| Crystal | Case | Functional | Remark | Result |
|---|---|---|---|---|
| InGaZnO4 in the amorphous phase | O atom (of those within 4 Å) whose 1s level changes most at an O vacancy (charge 0) | r²SCAN with half a core hole | such values missed their lab check; a learned potential made the glass; some sites may ionize in a larger cell; some sites include a lasting rearrangement of the glass | normalized first moment of the O K-edge XAS (528 to 548 eV, 1 eV broadening, aligned to the measured ZnO peak), averaged across the 4 sites with bonds to 1 In and 2 Ga 538.88 eV; O K-edge XAS centroid (528–548 eV, 1 eV broadening, calibrated to the measured ZnO peak, averaged over the 7 O sites bonded to 1 In, 1 Ga and 1 Zn) 538.62 eV; O K-edge XAS centroid (528–548 eV, 1 eV broadening, calibrated to the measured ZnO peak, averaged over the 5 O sites bonded to 1 In, 1 Ga and 2 Zn) 538.68 eV; normalized first moment of the O K-edge XAS (528 to 548 eV, 1 eV broadening, aligned to the measured ZnO peak), averaged across the 4 sites with bonds to 1 In and 3 Zn 538.40 eV; chemical shift of the O K-edge NEXAFS onset from the same atom's defect-free value, mean across 64 sites -0.32 eV; O K-edge absorption onset shift relative to the same atom without the defect, minimum over 64 sites -1.43 eV |
| amorphous In-Ga-Zn-O (In:Ga:Zn = 1:1:4) | O atom (of those within 4 Å) whose 1s level changes most at an O vacancy (charge 0) | LAK with a full core hole on r²SCAN geometries | such values missed their lab check; a learned potential made the glass; some sites may ionize in a larger cell; some sites include a lasting rearrangement of the glass | O K-edge NEXAFS centroid position (528 to 548 eV, broadened by 1 eV, energy axis calibrated on the experimental ZnO peak, mean of 16 absorbing sites) 538.51 eV; spectral centre of mass of the O K-edge absorption (528 to 548 eV, 1 eV smearing, calibrated using the measured peak of ZnO, minimum among 16 sites) 537.80 eV; spectral centre of mass of the O K-edge absorption (528 to 548 eV, 1 eV smearing, calibrated using the measured peak of ZnO, maximum among 16 sites) 538.81 eV; site-to-site scatter of the normalized first moment of the O K-edge absorption spectrum (1σ, 16 sites) 0.26 eV; normalized first moment of the O K-edge XAS (528 to 548 eV, 1 eV broadening, aligned to the measured ZnO peak), averaged across the 4 sites with bonds to 1 Ga and 3 Zn 538.50 eV; site-averaged O K-edge XANES centroid for O coordinated by 4 Zn (4 sites, range 528–548 eV, broadening 1 eV, aligned to the experimental ZnO peak) 538.45 eV |
| a-InGaO (In:Ga = 3:1) | O atom (of those within 4 Å) whose 1s level changes most at an O vacancy (charge +2) | r²SCAN with a full core hole | such values missed their lab check; a learned potential made the glass; some sites include a lasting rearrangement of the glass | normalized first moment of the O K-edge XAS (528 to 548 eV, 1 eV broadening, aligned to the measured ZnO peak), averaged across the 4 sites with bonds to 3 In and 1 Ga 538.37 eV; site-averaged O K-edge XANES centroid for O coordinated by 4 In (4 sites, range 528–548 eV, broadening 1 eV, aligned to the experimental ZnO peak) 538.15 eV; chemical shift of the O K-edge NEXAFS onset from the same atom's defect-free value, mean across 16 sites -0.08 eV; O K-edge absorption onset shift relative to the same atom without the defect, minimum over 16 sites -0.65 eV; ΔE_onset (O K-edge XAS, same atom with defect minus without, max over 16 sites) 0.26 eV; site-to-site variation in the shift of the oxygen K-edge onset (1σ, 16 sites) 0.24 eV |
| In2O3 in the amorphous phase | random O atom, defectless | r²SCAN with half a core hole | such values missed their lab check; a learned potential made the glass | O K-edge NEXAFS centroid position (528 to 548 eV, broadened by 1 eV, energy axis calibrated on the experimental ZnO peak, mean of 32 absorbing sites) 538.35 eV; spectral centre of mass of the O K-edge absorption (528 to 548 eV, 1 eV smearing, calibrated using the measured peak of ZnO, minimum among 32 sites) 537.79 eV; spectral centre of mass of the O K-edge absorption (528 to 548 eV, 1 eV smearing, calibrated using the measured peak of ZnO, maximum among 32 sites) 538.74 eV; site-to-site scatter of the normalized first moment of the O K-edge absorption spectrum (1σ, 32 sites) 0.22 eV; site-averaged O K-edge XANES centroid for O coordinated by 3 In (13 sites, range 528–548 eV, broadening 1 eV, aligned to the experimental ZnO peak) 538.37 eV; site-averaged O K-edge XANES centroid for O coordinated by 4 In (19 sites, range 528–548 eV, broadening 1 eV, aligned to the experimental ZnO peak) 538.33 eV |
| amorphous In-Ga-Zn-O (In:Ga:Zn = 1:3:2) | O atom (of those within 4 Å) whose 1s level changes most at an O vacancy (charge +2) | r²SCAN with a full core hole | such values missed their lab check; a learned potential made the glass; some sites include a lasting rearrangement of the glass | site-averaged O K-edge XANES centroid for O coordinated by 3 Ga (3 sites, range 528–548 eV, broadening 1 eV, aligned to the experimental ZnO peak) 538.61 eV; O K-edge XAS centroid (528–548 eV, 1 eV broadening, calibrated to the measured ZnO peak, averaged over the 3 O sites bonded to 1 In, 2 Ga and 1 Zn) 538.66 eV; chemical shift of the O K-edge NEXAFS onset from the same atom's defect-free value, mean across 16 sites -0.10 eV; O K-edge absorption onset shift relative to the same atom without the defect, minimum over 16 sites -1.27 eV; ΔE_onset (O K-edge XAS, same atom with defect minus without, max over 16 sites) 0.81 eV; site-to-site variation in the shift of the oxygen K-edge onset (1σ, 16 sites) 0.64 eV |
| amorphous In-Ga-Zn oxide (In:Ga:Zn = 1:3:6) | O atom (of those within 4 Å) whose 1s level changes most at an O vacancy (charge +2) | LAK with a full core hole on r²SCAN geometries | such values missed their lab check; a learned potential made the glass; some sites aren't minima in HSE06; some sites include a lasting rearrangement of the glass | O K-edge XAS centroid (528–548 eV, 1 eV broadening, calibrated to the measured ZnO peak, averaged over the 3 O sites bonded to 1 In, 1 Ga and 1 Zn) 538.43 eV; O K-edge XAS centroid (528–548 eV, 1 eV broadening, calibrated to the measured ZnO peak, averaged over the 4 O sites bonded to 1 In, 1 Ga and 2 Zn) 538.45 eV; chemical shift of the O K-edge NEXAFS onset from the same atom's defect-free value, mean across 17 sites -0.30 eV; O K-edge absorption onset shift relative to the same atom without the defect, minimum over 17 sites -1.20 eV; ΔE_onset (O K-edge XAS, same atom with defect minus without, max over 17 sites) 0.37 eV; site-to-site variation in the shift of the oxygen K-edge onset (1σ, 17 sites) 0.45 eV |
| a-InGaO (In:Ga = 1:1) | O atom (of those within 4 Å) whose 1s level changes most at an O vacancy (charge 0) | LAK with a full core hole on r²SCAN geometries | such values missed their lab check; a learned potential made the glass; some sites may ionize in a larger cell; some sites aren't minima in HSE06; some sites include a lasting rearrangement of the glass | spectral centre of mass of the O K-edge absorption (528 to 548 eV, 1 eV smearing, calibrated using the measured peak of ZnO, maximum among 16 sites) 539.23 eV; site-to-site scatter of the normalized first moment of the O K-edge absorption spectrum (1σ, 16 sites) 0.37 eV; chemical shift of the O K-edge NEXAFS onset from the same atom's defect-free value, mean across 16 sites -0.26 eV; O K-edge absorption onset shift relative to the same atom without the defect, minimum over 16 sites -0.64 eV; ΔE_onset (O K-edge XAS, same atom with defect minus without, max over 16 sites) 0.20 eV; site-to-site variation in the shift of the oxygen K-edge onset (1σ, 16 sites) 0.27 eV |